HSE06//r2SCAN+rVV10 predicts that Si(100)-(2×1), with one H on each dimer atom (1.18 nm² cell) has a slab VBM vs. vacuum of -5.46 eV and a LUMO energy of the slab with respect to the vacuum level of -3.59 eV.

r2SCAN+rVV10 gives the etch step HCl(g) → Cl (on 1 Ge) + H (on 1 O) (HCl splitting its H-Cl bond, starting over Ge and O) on bare rutile GeO2(110) (1.07 nm² cell) (remark: sensitive to the slab's thickness) an E_HOMO − E_vac of the slab before reaction of -8.28 eV, a lowest unoccupied level of the slab relative to the vacuum level before reaction of -6.02 eV and a dipole change Δμ per cell along the outward surface normal (adsorbed-product state minus starting surface) of 0.08 e Å.

HSE06//r2SCAN+rVV10 gives hydroxylated anatase TiO2 (001) (4.7 terminal OH nm⁻²) loaded with 4.7 HF nm⁻² (cell area 1.28 nm²) (remark: a rebuilt layer, which a real surface needn't reach) a slab VBM vs. vacuum of -8.23 eV and a LUMO energy of the slab with respect to the vacuum level of -4.40 eV.

r2SCAN+rVV10 predicts that an inhibitor layer of trimethoxy(propyl)silane (bound by Si(nPr)(OMe)3 + H* → SiC5H13O2* + CH4O) on amorphous WO3 with 4.1 OH per nm² (a model of tungsten's native oxide) (1.46 nm² cell, 0.7 molecules per nm²) (remark: one patch of a glass that a learned potential made) has a HOMO level of the slab relative to vacuum of -7.35 eV and a lowest unoccupied level of the slab relative to vacuum of -4.88 eV.

r2SCAN+rVV10 gives the reaction N-SiH3* + N → N-SiH2* + NH (hydrogen abstraction by a radical; following N-H* + SiH3(NiPr2) → N-SiH3* + HNiPr2; the grafted Si is bonded to one NH of the surface) on β-Si3N4(0001) surface with 6.0 NH2/nm² and 6.0 NH/nm² (simulation cell of area 1.50 nm²) an ε_HOMO of the product slab relative to the vacuum level after removal of any volatile product of -4.30 eV, a slab LUMO energy relative to vacuum after the reaction step (any gaseous product removed) of -2.16 eV and a change in slab dipole per cell along the outward normal from before to after the step, once any volatile product has left of -0.05 e Å.

r2SCAN+rVV10 gives the etch step H(g) → H (on the site's neighbour Si), with none of the surface's bonds parted (the first reaction of H• near the Si-Si back bond of (*Si)2SiH2; once the site has reacted with 1 H2) on Si0.5Ge0.5(100)-(2×1):H (one H per dimer atom) (at a site with one Si that starts bonded to Si at 2.35, Si at 2.36, Si at 2.39 and Ge at 2.41 Å, 1.22 nm² cell) (remark: its k-points omit Γ, so the gap may be too wide; one random arrangement of the alloy) an E_HOMO − E_vac of the slab before reaction of -5.07 eV and a lowest unoccupied level of the slab relative to the vacuum level before reaction of -3.31 eV.

r2SCAN+rVV10 gives the etch step (*O)3SiF + COF2(g) → (*O)2SiF2 + *OCOF (COF2 breaking the Si-O back bond) on α-cristobalite SiO2 cut along the (101) plane and hydroxylated to 4.9 Q³ Si–OH groups per nm² (in-plane cell area of 1.63 nm²) an E_HOMO − E_vac of the slab before reaction of -8.21 eV, a lowest unoccupied level of the slab relative to the vacuum level before reaction of -1.53 eV and a Δμ⊥ per cell (initial surface → TS, outward positive) of -0.10 e Å.

r2SCAN+rVV10 predicts that the reaction NH3(g) → NH2* + H* (dissociative adsorption; NH2 goes to the Al rest atom and H to the Al adatom) at an adatom and the nearest rest atom (bare Al and bare Al) on clean AlN(0001) slab with Al adatoms in 2×2 periodicity (simulation cell of area 1.00 nm²) (remark: its k-points omit Γ, so the gap may be too wide) has an E_HOMO − E_vac of the slab before the reaction step of -4.51 eV and a slab LUMO energy relative to vacuum before the reaction step of -3.00 eV.

r2SCAN+rVV10 gives a neutral Ge atom on Al's site in clean AlN(11-20) slab (simulation cell of area 1.07 nm²) (remark: its k-points omit Γ, so the gap may be too wide; the reference has a trapped carrier, so it depends on that one's depth) a highest occupied level of the slab (with Ge in the fifth atomic layer, relative to vacuum) of -3.26 eV and a lowest unoccupied level of the slab (with Ge in the fifth atomic layer, relative to vacuum) of -2.53 eV.

HSE06-D3(BJ)//r2SCAN+rVV10 gives the chlorinated (-111) face of monoclinic-phase HfO2 with 2.3 singly coordinated and 6.9 bridging Cl ligands per nm² (supercell area of 1.31 nm²) (remark: includes the strain of a crowded layer) a HOMO level of the slab relative to vacuum of -8.45 eV and a lowest unoccupied level of the slab relative to vacuum of -3.81 eV.

HSE06-D3(BJ)//r2SCAN+rVV10 predicts that SnF4(001) (cell area 1.65 nm²) has a slab VBM vs. vacuum of -12.55 eV and a LUMO energy of the slab with respect to the vacuum level of -6.61 eV.

r2SCAN+rVV10 predicts that a full inhibitor layer of butanethiol (bound by BuSH + OH* → C4H9S* + H2O) on hydroxylated rutile SnO2(110), with 4.7 terminal OH and 4.7 bridging OH per nm² (1.29 nm² supercell, coverage of 3.1 molecules/nm²) (remark: this layer may not form) has a HOMO level of the slab relative to vacuum of -5.37 eV and a lowest unoccupied level of the slab relative to vacuum of -4.64 eV.

r2SCAN+rVV10 gives an inhibitor layer of (dimethylamino)trimethylsilane (bound by SiMe3(NMe2) + H* → SiC3H9* + C2H7N) on amorphous MoO3 with 4.1 OH per nm² (a model of molybdenum's native oxide) (1.46 nm² cell, 0.7 molecules per nm²) (remark: one patch of a glass that a learned potential made) a HOMO level of the slab relative to vacuum of -7.75 eV and a lowest unoccupied level of the slab relative to vacuum of -5.48 eV.

r2SCAN+rVV10 predicts that an inhibitor layer of (dimethylamino)trimethylsilane (bound by SiMe3(NMe2) + H* → SiC3H9* + C2H7N) on amorphous Al2O3 film surface with an areal OH density of 7.2/nm² (1.11 nm² supercell, coverage of 0.9 molecules/nm²) (remark: one patch of a glass that a learned potential made; the slab has a lower form) has a HOMO level of the slab relative to vacuum of -6.45 eV and a lowest unoccupied level of the slab relative to vacuum of -2.20 eV.

r2SCAN+rVV10 predicts that (10-10)-oriented wurtzite ZnO with 1.5 HBr/nm² adsorbed on a previously adsorbate-free surface (cell area 1.34 nm²) has a slab VBM vs. vacuum of -6.12 eV and a LUMO energy of the slab with respect to the vacuum level of -4.81 eV.

r2SCAN+rVV10 gives the etch step (*NH)2(*O)SiF + HF(g) + H2O(g) → (*NH)2SiF2 + *OH + H2O(g) (HF breaking the Si-O back bond, with H2O as the proton's relay) on amorphous Si2N2O with 1.7 × 10¹⁴ NH2/cm², 3.4 × 10¹⁴ OH/cm² and 3.4 × 10¹⁴ NH/cm² (site: Si, initial bonds (Å): F 1.59, O 1.64, N 1.69, N 1.71, bond broken: 1.64 Å, cell area: 1.18 nm²) (remark: its edge-sharing tetrahedra may be unusually reactive; one patch of a glass that a learned potential made; one site of one small amorphous model; the surface is metastable, as it has a lower form) a position of the slab's highest occupied electronic level after the step and loss of any gaseous product (vacuum level set to zero) of -5.83 eV, a lowest unoccupied energy level of the slab relative to vacuum after the reaction step and removal of any gaseous product of -1.39 eV and a change in supercell dipole along the outward surface normal, from the pre-reaction surface to the post-reaction surface free of gaseous products of -0.19 e Å.

HSE06//r2SCAN+rVV10 gives monolayer MoS2, after replacing 5.7 S per nm² by Cl (1.40 nm² cell) (remark: a rebuilt layer, which a real surface needn't reach) a slab VBM vs. vacuum of -5.55 eV and a LUMO energy of the slab with respect to the vacuum level of -4.86 eV.

r2SCAN+rVV10 gives a full inhibitor layer of butanethiol (bound by BuSH + OH* → C4H9S* + H2O) on amorphous InGaZnO4 film surface with an areal OH density of 6.9/nm² (1.16 nm² supercell, coverage of 5.2 molecules/nm²) (remark: one patch of a glass that a learned potential made; the slab has a lower form) a HOMO level of the slab relative to vacuum of -4.68 eV and a lowest unoccupied level of the slab relative to vacuum of -3.83 eV.

r2SCAN+rVV10 gives the etch step (*Ge)2(*GeH)GeF + HCl(g) → (*Ge)(*GeH)GeClF + *GeH (HCl breaking the Ge-Ge back bond) on H-terminated Ge(100)-(2×1) (one H per dimer atom) (in-plane cell area of 1.28 nm²) (remark: its k-points omit Γ, so the gap may be too wide) an E_HOMO − E_vac of the slab before reaction of -5.22 eV and a lowest unoccupied level of the slab relative to the vacuum level before reaction of -3.83 eV.

r2SCAN+rVV10 gives initially bare monoclinic ZrO2(-111), after replacing 1.5 O per nm² by 2 F each (1.33 nm² cell) a slab VBM vs. vacuum of -6.98 eV and a LUMO energy of the slab with respect to the vacuum level of -2.88 eV.

r2SCAN+rVV10 gives a neutral C atom on N's site in clean AlN(11-20) slab (simulation cell of area 1.07 nm²) (remark: its k-points omit Γ, so the gap may be too wide) a highest occupied level of the slab (with C in the top atomic layer, relative to vacuum) of -5.79 eV, a lowest unoccupied level of the slab (with C in the top atomic layer, relative to vacuum) of -3.88 eV, a highest occupied level of the slab (with C in the second atomic layer, relative to vacuum) of -5.79 eV and a lowest unoccupied level of the slab (with C in the second atomic layer, relative to vacuum) of -4.85 eV.